Nb2VC3 (C2/m) | DFT-r2SCAN | mean atomic volume 10.6 A^3/atom
monoclinic Pt2Bi3As (Pm, #6), nonmagnetic calculation | DFT-r2SCAN | mean atomic volume 24.8 A^3/atom